Task: estimate the MACE-MPA-0+D3(BJ) (machine-learned potential) result for Pb3Sc4O9 (No. 166).
Answer: ΔEf -2.73 eV atom⁻¹